crystal, space group, system, theory, remark, result
TiSi, #62, Pt dopant on a Si site (PtSi), LAK + defect scattering theory, "not checked against measurements; only the initial slope, as a whole at.% may add far less", isotropic average of the dilute-limit defect resistivity per at.% 140 μΩ cm per at.%
polar orthorhombic (Pca21) Hf0.5Zr0.5O2 with Tm on 18.8% of the cation sites and compensating vacancies on 4.69% of the O sites, -, "zero pressure, one Hf13Zr13Tm6O61 SQS", r2SCAN+rVV10, the polar phase is strongly distorted, crystallographic density 8.336 g/cm^3; effective polar-mode frequency 278 cm^-1
the reaction MoCp(NO)* → Mo(Cp)* + NO* on Mo(321), -, -, rev-vdW-DF2, "a lower path, on which other bonds change too, may exist", r(Mo···N) of the scissile bond in the transition structure 2.65 angstrom; magnitude of the TS imaginary frequency with the slab atoms held fixed 154 cm^-1; q_Bader(ads) at the TS -1.09 e; ΔE_ZPE‡ for the forward reaction 0.06 eV
amorphous In-Ga oxide (In:Ga = 1:5), -, "O atom (neighbours Ga at 1.85 Å (which has 4 O), Ga at 1.89 Å (3 O), Ga at 1.96 Å (6 O); 3.03 Å from the defect) at an O vacancy (charge +1; the missing O was bonded to 3 Ga; nearest metals Ga at 1.6 Å, Ga at 1.8 Å, Ga at 2.1 Å, Ga at 3.2 Å and Ga at 3.9 Å)", LAK on r2SCAN geometries, a learned potential made the glass; this form is never the stable one in HSE06, local s spin magnetization inside the PAW sphere 0.005 electrons; p-projected spin density integrated over the atomic PAW sphere 0.065 electrons
a-InGaZnO4 (cooling rate 270 K/ps), -, "O atom (bonded to 2 Ga and 1 Zn; 3.70 Å from the defect) at interstitial H (charge -1; as H on metal; nearest metals Ga at 1.8 Å, Zn at 1.8 Å, Zn at 2.0 Å, Ga at 2.7 Å and In at 3.5 Å)", LAK on r2SCAN geometries, such values missed their lab check; a learned potential made the glass; usually not the lowest form at this charge, C_Q (e²qQ/h) of ¹⁷O 5.09 MHz
(-201)-oriented freestanding β-Ga2O3 (C2/m) film 6 cation layers thick, -, "indexed on a 12.2 × 3.0 × 5.8 Å cell, 2×1 cell, with 2 × (O replaced by NH) on each face per 45 Å² cell", LDA on r2SCAN+rVV10 geometries, not checked against measurements; sensitive to the arrangement of H, size of the vacuum-level shift from one face to the other 0.01 eV
"HCl/Si(111):F, with each top-layer Si bonded to a single F", -, "coverage 0.87 × 10¹⁴ cm⁻², molecular state", r2SCAN+rVV10, an idealized termination, "Bader charge on the adsorbate (net, positive for electron loss) 0.01 e; vacuum level shift upon adsorption 0.16 eV"
a free-standing (011) film of 8 cation layers cut from polar orthorhombic (Pca21) HfO2, -, "polar axis c, at +1.5% biaxial strain, with 1 × (OH⁻ added on the positive face and H⁺ added on the negative face) per 38 Å² cell", r2SCAN+rVV10, not checked against measurements; sensitive to the arrangement of H; the k-mesh can miss a band edge, "bulk-based EA of the positively polarized surface 2.61 eV; EA (bulk band edge, negative polar face) 1.04 eV"
CO* → C* + O* on the Si-terminated (111) surface of CoSi2, -, -, harmonic transition-state theory on RPBE//rev-vdW-DF2, the surface itself rearranges; a much lower path may exist, "log10 of the forward rate constant in s⁻¹ at 200 °C -14.7; log10 of the forward rate constant in s⁻¹ at 300 °C -10.0; log10 of the forward rate constant in s⁻¹ at 400 °C -6.8; log10(k_rev/s⁻¹) at 300 °C, per site at unit coverages 6.7; log10 γ at 300 °C, γ = reaction probability per gas-surface collision -16.4"
amorphous Al2O3 with 7.2 OH/nm², -, "reaction MoCl5 → MoCl4* + Cl* at a full inhibitor layer of methanethiol (bound by MeSH + OH* → CH3S* + H2O; 4.5 per nm²), surface cell area 1.11 nm², p = 10 Pa", transition-state theory on optB88-vdW//r2SCAN+rVV10, "not checked against measurements; from a constrained structure, not a true saddle; in the adsorbed product the ligand only bridges to the surface; one patch of a glass that a learned potential made; the product can fall back, so it assumes a further step that takes 1 s; the slab has a lower form; with estimated vibrations", "log10 of the site-normalized net reaction rate in s⁻¹ at 250 °C, with competing channels neglected -19.1; log10 of the site-normalized net reaction rate in s⁻¹ at 400 °C, with competing channels neglected -17.9; log10 of the site-normalized net reaction rate in s⁻¹ at 550 °C, with competing channels neglected -17.1"
polar orthorhombic (Pca21) Hf0.5Zr0.5O2 with Sr on 9.38% of the cation sites and compensating vacancies on 4.69% of the O sites, -, "stress-free, one quasi-random Zr15Hf14Sr3O61 cell", r2SCAN+rVV10, -, average clamped static dielectric constant 24.5; clamped static relative permittivity along a (long axis) 21.5; static dielectric constant along b at fixed strain 24.5; static relative permittivity εr along the polar c-axis at constant strain 27.5
reaction SiCl* + H* → HCl* + Si* on Ru/Si-terminated CsCl-type RuSi(110), -, -, r2SCAN+rVV10//rev-vdW-DF2, not checked against measurements, ΔE of reaction with adsorbates at infinite separation 1.61 eV
LuB2C, Pbam, "r2SCAN structure, axes c < a < b", LAK, -, G/A (ballistic) across (001) 0.519 ×10¹⁵ S/m²; G/A (ballistic) across (100) 0.361 ×10¹⁵ S/m²; G/A (ballistic) across (010) 0.302 ×10¹⁵ S/m²; G/A (ballistic) across (110) 0.367 ×10¹⁵ S/m²; G/A (ballistic) across (101) 0.484 ×10¹⁵ S/m²; G/A (ballistic) across (011) 0.477 ×10¹⁵ S/m²
the reaction AlHI2* → AlHI* + I* on Cu(111), -, -, harmonic transition-state theory on rev-vdW-DF2, this method missed its lab check on barriers, "log10 of the forward rate constant in s⁻¹ at 200 °C 11.8; log10 of the forward rate constant in s⁻¹ at 300 °C 11.9; log10 of the forward rate constant in s⁻¹ at 400 °C 12.0; log10 γ at 300 °C, γ = reaction probability per gas-surface collision 0.0"
an isolated pair of neutral He and Bi atoms, -, lowest electronic state found, scalar-relativistic r2SCAN, -, E_HOMO at R = 0.35 Å -5.93 eV; E_HOMO at R = 0.4 Å -5.87 eV; E_HOMO at R = 0.45 Å -5.86 eV; E_HOMO at R = 0.5 Å -5.85 eV; E_HOMO at R = 0.6 Å -5.78 eV; E_HOMO at R = 0.7 Å -5.55 eV
atomic nitrogen adsorbed as a layer on Rh(211), -, periodic surface cell of 1.07 square nanometres, r2SCAN+rVV10//rev-vdW-DF2, the surface itself rearranges; at best metastable in rev-vdW-DF2; the slab's lower magnetic state isn't used, "average formation energy per adsorbate at a coverage of 16.9 nm⁻², relative to gas-phase N2 0.51 eV"
amorphous SiO2 with 4.1 OH/nm², -, "reaction O-H* + CoCp2 → O-Co(C5H5)* + CpH (CoCp2 = bis(cyclopentadienyl)cobalt) at a full inhibitor layer of (dimethylamino)trimethylsilane (bound by SiMe3(NMe2) + H* → SiC3H9* + C2H7N; 2.8 per nm²), 1.45 nm² periodic slab model", HSE06-D3(BJ)//r2SCAN+rVV10, not checked against measurements; one patch of a glass that a learned potential made; the slab has a lower form, "overall reaction energy, separated reactants to separated products 0.90 eV"
alpha-Ge, -, "substitutional Cu (CuGe), q = -3", DFT-PBEsol, "from a small supercell, whose images affect the defect strongly; the host's gap nearly or wholly closes in this functional; sensitive to a small gap between the defect's levels", radial force constant kr between Cu and each of its 4 nearest Ge neighbours 7.0 eV/Å²
"In-Ga-Zn oxide (amorphous, 3:1:1 metal atomic ratio)", -, "O atom (bonded to 2 In and 2 Zn; 2.70 Å from the defect) at an O vacancy (charge +2; the missing O was bonded to 2 In and 1 Zn; nearest metals In at 2.6 Å, In at 2.6 Å, Zn at 2.9 Å, Ga at 3.1 Å and In at 3.5 Å)", LAK on r2SCAN geometries, such values missed their lab check; a learned potential made the glass; includes a lasting rearrangement of the glass, C_Q (e²qQ/h) of ¹⁷O 2.76 MHz
wurtzite-phase Al0.67Sc0.33N(0001) capacitor with SrO-terminated SrMoO3(001) top and bottom electrodes shorted together, -, "8 cation planes thick, ordered alloy with zigzag chains of the rarer cation, cubic perovskite SrMoO3 strained to fit the film, abrupt single-domain model, at the interface that the polarization points toward", r2SCAN+rVV10, not checked against measurements; an electrode reconstructed, areal density of Al(film)–O(electrode) contacts 4.8 per nm²; smallest interatomic separation between film-side Al and electrode-side O 1.77 angstrom; interatomic distance averaged over Al(film)···O(electrode) contacts 1.78 angstrom; areal density of Sc(film)–O(electrode) contacts 1.2 per nm²; smallest interatomic separation between film-side Sc and electrode-side O 1.93 angstrom; interatomic distance averaged over Sc(film)···O(electrode) contacts 1.93 angstrom
beta-Si3N4, -, "Mn dopant on a Si site (MnSi), net spin moment: 4 μB for charge -1, 5 μB for charge -2", DD-r2SCAN, -, ε(−/2−) − Ev 3.23 eV; Ec − ε(−/2−) 3.72 eV
gaseous chlorodimethylaluminium dimer ([AlMe2Cl]2), -, "Cl atom (bonded to 2 Al; one of 2 alike), molecule in vacuo", RPBE ΔSCF on r2SCAN+rVV10 geometries, "its lab check passed, but lacked some of these elements", vacuum-referenced Cl 2p3/2 core-level binding energy calibrated against one experimental peak 205.96 eV; Cl 2p3/2 core-level shift with respect to H-bound Cl in gaseous HCl -1.43 eV
clean tungsten (110) surface, -, "(cyclopentadienyl)trimethoxohafnium adsorbed on a full inhibitor layer of bis(dimethylamino)dimethylsilane (bound by SiMe2(NMe2)2 → SiC4H12N* + C2H6N*; 1.3 per nm²), less one molecule per cell,, surface cell area 1.48 nm², p = 10 Pa", transition-state theory on optB88-vdW//r2SCAN+rVV10, not checked against measurements; with estimated vibrations, "log10 of the equilibrium fractional coverage by the intact molecule at 250 °C, ignoring reactions 0.0"
single gas-phase pair of neutral S and W atoms, -, "state: lowest found, energy reference: free atoms", scalar-relativistic MP2, not checked against measurements, interatomic potential energy U(r) at r = 0.45 Å 2276.5 eV; interatomic potential energy U(r) at r = 0.5 Å 1631.2 eV; interatomic potential energy U(r) at r = 0.6 Å 890.9 eV; interatomic potential energy U(r) at r = 0.7 Å 525.4 eV; interatomic potential energy U(r) at r = 0.8 Å 321.7 eV
3C-SiC, F-43m, "Pd on Si's site, charge +2, no free-carrier scattering, 1e20 defects/cm³", HSE06 (partly with r2SCAN force constants) + T-matrix and Boltzmann transport, "the same calculation in r2SCAN missed its lab check on dopants that give free carriers; may not be converged in the phonon mesh; from a small supercell, whose images affect the defect strongly", "κL (300 K, defect mass perturbation only) 225 W m⁻¹ K⁻¹"
"Bi adatom on free-standing 1H-WSe2 monolayer with a WSe_6 vacancy, one W removed with all six nearest Se", -, -, rev-vdW-DF2 on r2SCAN+rVV10 geometries, the same calculation in r2SCAN+rVV10 missed its lab check; the empty opening is metastable, "Eb at the lowest-energy site, relative to the free atom (positive = bound) 6.07 eV; relative energy of the deepest site (zero: adatom on pristine sheet) -5.74 eV"
bare Ir(111), -, "O atom (in C4MoO4; bonded to C; O-C 1.14 Å; one of 2 alike) of reacted Mo(CO)6 (split into C4MoO4 (on Ir) and 2 × CO (on Ir)), coverage 0.98 per nm²", PBEsol ΔSCF on r2SCAN+rVV10 geometries, not checked against measurements; other products may be lower, "core-level shift (CLS) of O 1s, after addition of the surface's pre-adsorption work function, with respect to O bound to C in the free hexacarbonylmolybdenum(0) molecule -2.15 eV"
Si dangling bond (backed by two Ge and one O) with added O near the interface of HfO2/SiO2 on Si0.75Ge0.25(001) strained to Si, -, "interface 4: lower (001) face of Si0.75Ge0.25 abutting SiO2, 0.4 Å into Si0.75Ge0.25", HISS, one site in one model; one charge is only metastable; a lower structure may be missing; the passivant also bonds to other atoms; includes a wider rearrangement of the stack; the same calculation in HSE06 missed its lab check, thermodynamic charge transition level ε(+1/-1) referenced to the Si0.75Ge0.25 valence band maximum -0.19 eV; thermodynamic charge transition level ε(0/-1) referenced to the Si0.75Ge0.25 valence band maximum -0.31 eV
the reaction MoOBr3* → MoOBr2* + Br* on Si-terminated tetragonal MoSi2(112), -, -, harmonic transition-state theory on RPBE//rev-vdW-DF2, -, "log10 of the forward rate constant in s⁻¹ at 200 °C 8.8; log10 of the forward rate constant in s⁻¹ at 300 °C 9.4; log10 of the forward rate constant in s⁻¹ at 400 °C 9.8; log10(k_rev/s⁻¹) at 300 °C, per site at unit coverages 2.7"
bixbyite In2O3, #206, "vacancy-mediated Fe diffusion on the In sublattice, path: the lowest for long-range travel, charge -3", DFT-r2SCAN, a rival form or path lies close; the supercell may bias an open shell's anisotropy; not checked against measurements, "lowest eigenvalue of the saddle-point elastic dipole tensor relative to the orientation-averaged ground state (positive for lattice expansion) -7.9 eV; intermediate principal value of the saddle-point elastic dipole tensor relative to the orientation-averaged ground state (positive = expansive) 2.0 eV; max. principal value of the migration dipole tensor, transition state minus orientational average of the ground state (> 0 for expansion) 4.4 eV"
SrCu2Si2, #139, -, DFT-r2SCAN, not checked against measurements, Si s contribution to the projected density of states at the Fermi level 5 %; percentage Si p character of the projected density of states at the Fermi level 58 %; PDOS_Si-d(EF)/ΣPDOS(EF) 1 %
clean ruthenium (0001) surface, -, "reaction Mo(C6H6)2 → C12H11Mo* + H* (by C-H scission), 1.01 nm² periodic slab model", r2SCAN+rVV10, crowded by its periodic images, C–H separation at the saddle point for the bond that breaks 1.44 angstrom; lower bound on the magnitude of the imaginary vibrational frequency at the transition state 748 cm^-1; ΔZPE‡ relative to the separated reactants -0.31 eV